First-principles data

Q: What does PET-OMAD-S (machine-learned potential) give for MgHg3S2Te2 (R3m)?
A: The elastic constant C44 is 13.39 GPa, the isotropic Poisson ratio (VRH) is 0.363, the isotropic aggregate V_P is 3.102 km s⁻¹, the polycrystalline transverse sound velocity is 1.440 km s⁻¹ and the θ_D from elastic constants is 157.2 K.

Task: estimate the MACE-MPA-0 (machine-learned potential) result for AuSbAs2 (I-42d).
Answer: elastic constant C44 10.50 GPa, isotropic Poisson ratio (VRH) 0.424, isotropic aggregate V_P 3.102 km s⁻¹, polycrystalline transverse sound velocity 1.127 km s⁻¹ and θ_D from elastic constants 125.8 K

Q: What does DFT-PBEsol give for trigonal Hg5Se4Te2Zn (P3m1)?
A: The elastic constant C44 is 12.64 GPa, the isotropic Poisson ratio (VRH) is 0.366, the isotropic aggregate V_P is 2.950 km s⁻¹, the polycrystalline transverse sound velocity is 1.356 km s⁻¹ and the θ_D from elastic constants is 147.0 K.

Task: estimate the SevenNet-l3i5 (machine-learned potential) result for ScAgSSe (R3m).
Answer: elastic constant C44 13.98 GPa, isotropic Poisson ratio (VRH) 0.367, isotropic aggregate V_P 4.287 km s⁻¹, polycrystalline transverse sound velocity 1.964 km s⁻¹ and θ_D from elastic constants 232.2 K

Task: estimate the PET-OMat-S (machine-learned potential) result for tetragonal AuCuTi4 (P4/mmm).
Answer: elastic constant C44 82.49 GPa, isotropic Poisson ratio (VRH) 0.310, isotropic aggregate V_P 5.049 km s⁻¹, polycrystalline transverse sound velocity 2.648 km s⁻¹ and θ_D from elastic constants 347.8 K

Task: estimate the DFT-r2SCAN result for rhombohedral F3Rh (R-3c).
Answer: elastic constant C44 65.70 GPa, isotropic Poisson ratio (VRH) 0.263, isotropic aggregate V_P 4.621 km s⁻¹, polycrystalline transverse sound velocity 2.622 km s⁻¹ and θ_D from elastic constants 382.2 K

Q: What does PET-OMAD-S (machine-learned potential) give for trigonal GaN6Sc4Y (P-3m1)?
A: The elastic constant C44 is 100.7 GPa, the isotropic Poisson ratio (VRH) is 0.253, the isotropic aggregate V_P is 8.222 km s⁻¹, the polycrystalline transverse sound velocity is 4.728 km s⁻¹ and the θ_D from elastic constants is 695.5 K.

Q: What does DFT-r2SCAN give for SrRh3Ga2 (P6/mmm)?
A: The elastic constant C44 is 74.99 GPa, the isotropic Poisson ratio (VRH) is 0.288, the isotropic aggregate V_P is 5.138 km s⁻¹, the polycrystalline transverse sound velocity is 2.804 km s⁻¹ and the θ_D from elastic constants is 357.5 K.

Task: estimate the PET-OMat-S (machine-learned potential) result for tetragonal AgAl3Y4 (I4/mmm).
Answer: elastic constant C44 55.20 GPa, isotropic Poisson ratio (VRH) 0.330, isotropic aggregate V_P 4.487 km s⁻¹, polycrystalline transverse sound velocity 2.258 km s⁻¹ and θ_D from elastic constants 262.0 K

Task: estimate the SevenNet-l3i5 (machine-learned potential) result for tetragonal Al3NiRhRu (P4mm).
Answer: elastic constant C44 54.62 GPa, isotropic Poisson ratio (VRH) 0.372, isotropic aggregate V_P 6.137 km s⁻¹, polycrystalline transverse sound velocity 2.766 km s⁻¹ and θ_D from elastic constants 393.0 K

Q: What does DFT-PBEsol give for tetragonal Cs2I2ORb2 (I4/mmm)?
A: The elastic constant C44 is 1.61 GPa, the Γ-point frequency of the computational cell's topmost phonon branch is 240.0 cm⁻¹, the isotropic Poisson ratio (VRH) is 0.322, the isotropic aggregate V_P is 2.107 km s⁻¹, the polycrystalline transverse sound velocity is 1.079 km s⁻¹ and the θ_D from elastic constants is 103.8 K.

Task: estimate the PET-OMat-S (machine-learned potential) result for rhombohedral Pd3S2Sn2 (R-3m).
Answer: elastic constant C44 31.67 GPa, isotropic Poisson ratio (VRH) 0.323, isotropic aggregate V_P 3.735 km s⁻¹, polycrystalline transverse sound velocity 1.911 km s⁻¹ and θ_D from elastic constants 235.1 K

Task: estimate the PET-OMAD-S+D3(BJ) (machine-learned potential) result for hexagonal ordered Ga0.5Al0.5S (P-6m2).
Answer: elastic constant C44 14.98 GPa and isotropic Poisson ratio (VRH) 0.247

Task: estimate the PET-OMat-S (machine-learned potential) result for hexagonal B4ScY (P6/mmm).
Answer: elastic constant C44 173.0 GPa, isotropic Poisson ratio (VRH) 0.100, isotropic aggregate V_P 9.329 km s⁻¹, polycrystalline transverse sound velocity 6.218 km s⁻¹ and θ_D from elastic constants 909.1 K

Q: What does DFT-PBEsol give for cubic AlCuPtTi (F-43m)?
A: The elastic constant C44 is 98.83 GPa, the ħω_p (directional average) is 1.916 eV, the direction-averaged ρλ is 31.73 10⁻¹⁶ Ω m² and the isotropic Poisson ratio (VRH) is 0.386.

Task: estimate the HSE06+D3(BJ) result for In2HfN2 (R-3m).
Answer: elastic constant C44 11.17 GPa and isotropic Poisson ratio (VRH) 0.304